DFT results

formula; case; theory; remark; result
isolated slab with 8 metal-atom layers built from bulk P42/nmc HfO2 in the (100) orientation; hkl in the 3.6 × 3.6 × 5.2 Å cell setting, O → 2 F substitution at a coverage of 1 per 37 Å² on each surface; r2SCAN+rVV10; "not checked against measurements; it may have no barrier to the lower form; only metastable"; "mean bond length in cation layer 1 (counted from the face with the higher vacuum level) 2.058 Å; mean bond length in cation layer 2 (counted from the face with the higher vacuum level) 2.115 Å; mean bond length in cation layer 3 (counted from the face with the higher vacuum level) 2.166 Å; mean bond length in cation layer 4 (counted from the face with the higher vacuum level) 2.144 Å; mean bond length in cation layer 5 (counted from the face with the higher vacuum level) 2.146 Å; mean bond length in cation layer 6 (counted from the face with the higher vacuum level) 2.128 Å"
a free-standing (001) film of 8 cation layers cut from polar orthorhombic (Pca21) ZrO2; polar axis c, with 1 × (F⁻ added on the positive face and O replaced by F on the negative face) per 27 Å² cell; r2SCAN+rVV10; not checked against measurements; "mean bond length in cation layer 1 (counted from the polarization's positive face) 2.077 Å; mean bond length in cation layer 2 (counted from the polarization's positive face) 2.158 Å; mean bond length in cation layer 3 (counted from the polarization's positive face) 2.150 Å; mean bond length in cation layer 4 (counted from the polarization's positive face) 2.149 Å; mean bond length in cation layer 5 (counted from the polarization's positive face) 2.149 Å; mean bond length in cation layer 6 (counted from the polarization's positive face) 2.149 Å"